DFT results

[r²SCAN] GaPt₂PdSc₄ in #166: elastic stiffness constant C33 = 201.4 GPa, elastic stiffness constant C44 = 36.21 GPa, polycrystalline Poisson's ratio ν (Hill average) = 0.347, longitudinal sound velocity v_l (polycrystalline) = 4.614 km/s, aggregate shear-wave velocity V_S = 2.232 km/s, θ_D^el = 285.0 K
[r²SCAN] Sn₃NiRh₂La₃ in #189: elastic stiffness constant C33 = 156.2 GPa, elastic stiffness constant C44 = 48.21 GPa, polycrystalline Poisson's ratio ν (Hill average) = 0.311, longitudinal sound velocity v_l (polycrystalline) = 4.222 km/s, aggregate shear-wave velocity V_S = 2.212 km/s, θ_D^el = 260.4 K
[r²SCAN] Sn₆AgCu in #148: elastic stiffness constant C33 = 62.88 GPa, elastic stiffness constant C44 = 13.34 GPa, polycrystalline Poisson's ratio ν (Hill average) = 0.397, longitudinal sound velocity v_l (polycrystalline) = 3.188 km/s, aggregate shear-wave velocity V_S = 1.319 km/s, θ_D^el = 152.7 K
[rVV10] CaH₂Se₂ in #164, on the lattice of CaH2S2: elastic stiffness constant C33 = 50.00 GPa, elastic stiffness constant C44 = 22.03 GPa, polycrystalline Poisson's ratio ν (Hill average) = 0.372
[GGA-PBEsol] YGeTaO₆ in #163: elastic stiffness constant C33 = 193.3 GPa, elastic stiffness constant C44 = 79.51 GPa, polycrystalline Poisson's ratio ν (Hill average) = 0.303, longitudinal sound velocity v_l (polycrystalline) = 6.307 km/s, aggregate shear-wave velocity V_S = 3.353 km/s, θ_D^el = 485.9 K
[r²SCAN] GaIn₂Sc₂N₅ in #166: elastic stiffness constant C33 = 402.5 GPa, elastic stiffness constant C44 = 91.29 GPa, polycrystalline Poisson's ratio ν (Hill average) = 0.283, longitudinal sound velocity v_l (polycrystalline) = 7.186 km/s, aggregate shear-wave velocity V_S = 3.951 km/s, θ_D^el = 581.5 K
[GGA-PBEsol] BiCsS₂ in #160, on the lattice of CsBiSe2: elastic stiffness constant C33 = 49.55 GPa, elastic stiffness constant C44 = 10.05 GPa, polycrystalline Poisson's ratio ν (Hill average) = 0.229, longitudinal sound velocity v_l (polycrystalline) = 2.887 km/s, aggregate shear-wave velocity V_S = 1.713 km/s, θ_D^el = 175.9 K
[GGA-PBEsol] Mn₄W₂GeSi in #123: elastic stiffness constant C33 = 482.7 GPa, elastic stiffness constant C44 = 102.3 GPa, polycrystalline Poisson's ratio ν (Hill average) = 0.313, longitudinal sound velocity v_l (polycrystalline) = 6.080 km/s, aggregate shear-wave velocity V_S = 3.171 km/s, θ_D^el = 459.5 K
[GGA-PBEsol] MoV₃C₄ in #123 (remark: doubtful): elastic stiffness constant C33 = 721.7 GPa
[GGA-PBEsol] Mn2Fe3Co5 in P4/mmm: elastic stiffness constant C33 = 343.6 GPa, elastic stiffness constant C44 = 190.4 GPa, largest atomic spin magnetic moment = 2.111 μB, polycrystalline Poisson's ratio ν (Hill average) = 0.215, longitudinal sound velocity v_l (polycrystalline) = 6.602 km/s, aggregate shear-wave velocity V_S = 3.978 km/s
[HSE] TlKBr₂ in #166: elastic stiffness constant C33 = 22.47 GPa, elastic stiffness constant C44 = 10.92 GPa, polycrystalline Poisson's ratio ν (Hill average) = 0.306, longitudinal sound velocity v_l (polycrystalline) = 2.410 km/s, aggregate shear-wave velocity V_S = 1.274 km/s, θ_D^el = 126.2 K
[HSE] Cd₂BO₃F in #167: elastic stiffness constant C33 = 69.09 GPa, elastic stiffness constant C44 = 2.57 GPa, polycrystalline Poisson's ratio ν (Hill average) = 0.430
[rev-vdW-DF2] GaInSe₂ in #156: elastic stiffness constant C33 = 32.48 GPa, elastic stiffness constant C44 = 9.17 GPa, polycrystalline Poisson's ratio ν (Hill average) = 0.258
[r²SCAN] KAuSe2 in P4/mbm: elastic stiffness constant C33 = 98.66 GPa, elastic stiffness constant C44 = 7.92 GPa, polycrystalline Poisson's ratio ν (Hill average) = 0.291, longitudinal sound velocity v_l (polycrystalline) = 2.641 km/s, aggregate shear-wave velocity V_S = 1.435 km/s, θ_D^el = 157.1 K
[GGA-PBEsol] Pd₆LaAs in #123: elastic stiffness constant C33 = 183.0 GPa, elastic stiffness constant C44 = 52.89 GPa, polycrystalline Poisson's ratio ν (Hill average) = 0.397, longitudinal sound velocity v_l (polycrystalline) = 4.217 km/s, aggregate shear-wave velocity V_S = 1.742 km/s, θ_D^el = 231.1 K
[GGA-PBEsol] GaIn₂BP₄ in #121, on the lattice of In2GaBAs4: elastic stiffness constant C33 = 98.11 GPa, elastic stiffness constant C44 = 50.60 GPa, polycrystalline Poisson's ratio ν (Hill average) = 0.159, longitudinal sound velocity v_l (polycrystalline) = 5.076 km/s, aggregate shear-wave velocity V_S = 3.232 km/s, θ_D^el = 374.6 K
[GGA-PBEsol] TiZr₄YGe₄ in #83: elastic stiffness constant C33 = 182.0 GPa, elastic stiffness constant C44 = 90.31 GPa, polycrystalline Poisson's ratio ν (Hill average) = 0.245, longitudinal sound velocity v_l (polycrystalline) = 5.675 km/s, aggregate shear-wave velocity V_S = 3.300 km/s, θ_D^el = 408.1 K
[HSE] CdRuBa₂N in #123: elastic stiffness constant C33 = 269.1 GPa, elastic stiffness constant C44 = 22.83 GPa, polycrystalline Poisson's ratio ν (Hill average) = 0.280, longitudinal sound velocity v_l (polycrystalline) = 3.887 km/s, aggregate shear-wave velocity V_S = 2.150 km/s, θ_D^el = 240.7 K
[GGA-PBEsol] SnCdF₆ in #148: elastic stiffness constant C33 = 48.24 GPa, elastic stiffness constant C44 = 29.94 GPa, polycrystalline Poisson's ratio ν (Hill average) = 0.104, longitudinal sound velocity v_l (polycrystalline) = 2.696 km/s, aggregate shear-wave velocity V_S = 1.793 km/s, θ_D^el = 235.7 K
[HSE] Pb₂CaTe₃ in #164: elastic stiffness constant C33 = 62.44 GPa, elastic stiffness constant C44 = 36.78 GPa, polycrystalline Poisson's ratio ν (Hill average) = 0.250, longitudinal sound velocity v_l (polycrystalline) = 3.301 km/s, aggregate shear-wave velocity V_S = 1.905 km/s, θ_D^el = 194.2 K
[GGA-PBEsol] FeAlGe in P4/nmm: elastic stiffness constant C33 = 291.3 GPa, elastic stiffness constant C44 = 61.28 GPa, polycrystalline Poisson's ratio ν (Hill average) = 0.269, longitudinal sound velocity v_l (polycrystalline) = 6.333 km/s, aggregate shear-wave velocity V_S = 3.562 km/s, θ_D^el = 489.9 K
[HSE] Al₂Cd₃Sr in #191, on the lattice of SrAg3Al2: elastic stiffness constant C33 = 169.4 GPa, elastic stiffness constant C44 = 35.14 GPa, polycrystalline Poisson's ratio ν (Hill average) = 0.288, longitudinal sound velocity v_l (polycrystalline) = 4.639 km/s, aggregate shear-wave velocity V_S = 2.533 km/s, θ_D^el = 304.7 K
[GGA-PBEsol] In₄CuNi₂ in #166: elastic stiffness constant C33 = 113.0 GPa, elastic stiffness constant C44 = 36.37 GPa, polycrystalline Poisson's ratio ν (Hill average) = 0.373, longitudinal sound velocity v_l (polycrystalline) = 3.877 km/s, aggregate shear-wave velocity V_S = 1.745 km/s, θ_D^el = 221.9 K
[HSE03] Pt5Au in P4/mmm: elastic stiffness constant C33 = 279.0 GPa, elastic stiffness constant C44 = 37.18 GPa, polycrystalline Poisson's ratio ν (Hill average) = 0.418, longitudinal sound velocity v_l (polycrystalline) = 3.779 km/s, aggregate shear-wave velocity V_S = 1.420 km/s, θ_D^el = 192.1 K